Calculated properties

Lu-doped wurtzite AlN with Lu on 16.7% of cation sites ((0001)-oriented film at +3% biaxial strain, single Al40Lu8N48 special quasirandom structure, monodomain) was studied in r2SCAN+rVV10 (remark: this method missed its lab check), where its effective piezoelectric coefficient d33,f of a clamped film along the film normal equals 11.22 pm/V. An O atom (bonded to 1 Al at 1.84 Å and 3 Zr at 2.06 to 2.65 Å; 2.4 Å from the defect's centre; 0.6 Å into the amorphous ZrO2 from the interface) at an O vacancy (charge 0; 1.7 Å into the amorphous ZrO2 from the interface) in a stack of amorphous ZrO2 on amorphous Al2O3 was studied in HSE06 ΔSCF (remark: atoms' shifts narrowly missed their lab check; one small model of the interface), where its defect-induced shift in the O 1s binding energy of the same atom equals -0.10 eV. One H2 molecule in amorphous HfSiO4 was studied in rev-vdW-DF2 on r2SCAN+rVV10 geometries (remark: not checked against measurements; a learned potential made the glass; in some cells the top is approximate, as no saddle converged), where its median of E_TS − E_gas for permeation over 5 cells (TS: highest point of the easiest path through the glass, gas: free-gas reference state) equals 0.63 eV and its migration barrier from the lowest-energy site to the highest saddle point on the most favorable path through the glass, median across 5 simulation cells equals 0.74 eV. Within LAK on r2SCAN geometries, an In atom (with a share of the trapped electrons; neighbours O at 2.14, 2.15, 2.30 and 2.46 Å; nearest metal In at 2.79 Å; 4.9 Å from the defect) at interstitial H (charge -1; as a hydroxyl; nearest metals In at 2.5 Å, Zn at 2.7 Å, Zn at 2.7 Å, Zn at 2.7 Å and Zn at 2.7 Å) in amorphous multicomponent oxide with In, Ga and Zn cations in a mole ratio of 1:1:4 (remark: such values missed their lab check, which had only other elements; a learned potential made the glass; metals trap two of the electrons, and in HSE06 such forms are almost never as stable as charge +1; includes a lasting rearrangement of the glass) is found to have a ¹¹⁵In C_Q of 454 MHz and a quadrupolar asymmetry of 0.77.